| compound | symmetry | system | method | computed lowest direct band-gap energy E_dir [eV] |
|---|---|---|---|---|
| Cu2SiSSe2 | Cmc21 | - | GW (G0W0@r2SCAN) | 1.790 |
| beta-silver aluminium oxide (100) surface | - | d_slab = 5.3 Å | HSE | 3.394 |